Computed values

* Bi$_2$MoO$_4$(TeO$_3$)$_2$ (space group C2/c): r²SCAN+rVV10 average Bader volume of Bi 17.6 Å³, average Bader volume of Mo 8.9 Å³, average Bader volume of Te 17.1 Å³, average Bader volume of O 13.6 Å³
* Ca$_2$Cu$_3$AuAs$_4$ (space group P$\bar{4}$m2): DFT-r2SCAN nearest-neighbour bond length d(Cu–As) 2.35 Å, nearest-neighbour bond length d(Au–As) 2.60 Å, nearest-neighbour bond length d(Ca–As) 3.16 Å
* Fe$_6$ZnGe$_6$ (space group P6/mmm): DFT-r2SCAN formation energy from the elements 0.0 eV per atom
* Sr$_2$TmBiO$_6$ (space group R$\bar{3}$): r²SCAN shifted to the HSE06 gap (remark: 4f levels left out) lowest photon energy with direct absorption coefficient α$_{dir}$ ≥ 1 μm⁻¹ 4.20 eV, calculated absorption onset relative to the band gap 0.37 eV, lowest photon energy with direct absorption coefficient α$_{dir}$ ≥ 10 μm⁻¹ 4.48 eV, linear absorption coefficient (direct transitions, 589 nm) 0.00 per μm, theoretical maximum power conversion efficiency of a 0.5 μm thick solar cell from direct absorption 0.0 %
* Mg$_2$Co$_3$O$_8$ (space group P6$_3$mc): r²SCAN+U ΔE$_{hull}$ 79 meV per atom, theoretical density 4.60 g/cm3
* SmPd3S4 (space group #223): DFT-r2SCAN B$_0$ 114 GPa
* RuCuSn$_4$ (space group I4/mcm): DFT-r2SCAN formation energy from the elements 0.0 eV per atom
* Sc2RuSi2 (space group C2/m): DFT-r2SCAN B$_0$ 129 GPa
* W$_2$RhPt (space group P4/mmm): DFT-r2SCAN average interband ε₂ between 800 and 2500 nm 33
* NbVCo (space group Imma): DFT-r2SCAN maximum spin moment within an atomic sphere 0.79 μB, average spin splitting in the highest 1 eV of occupied states 0.064 eV, mean spin splitting ⟨ΔE$_s$⟩ of the empty bands (lowest 1 eV) 0.094 eV, largest transport spin polarization 7 %
* C$_{14}$H$_{13}$N$_3$O$_7$ (space group P$\bar{1}$): r²SCAN+rVV10 shifted to the HSE06 gap n$_∞$ 1.86, optical dielectric constant 3.47, refractive index at a wavelength of 589 nm 1.98, optical anisotropy Δn in the long-wavelength limit 0.555, birefringence (λ = 589 nm) 0.705, constringence 7.5
* Ag$_2$HfS$_3$ (space group C2/m): r²SCAN + spin-orbit coupling valence-band spin splitting 0.00 meV, valence-band spin-splitting coefficient α 0.00 eV Å, spin-splitting energy ΔE (CB) 0.00 meV, conduction band spin splitting parameter α$_c$ 0.00 eV Å